DFT results

CaPb3Te4 (R-3m) by HSE06 → calculated band gap Eg 1.44 eV